Computed values

## gas-phase dissociation SeMe(SMe) → Se(SMe) + CH3
B2GP-PLYP-D3(BJ)//ωB97X-D3(BJ) results
remark: not checked against measurements
bond dissociation energy at 0 K: 2.21 eV